Computed values

Within G₀W₀@r2SCAN, LiSbO2 (C2/c) is found to have a theoretical least direct gap by G0W0, before the exciton of 4.73 eV.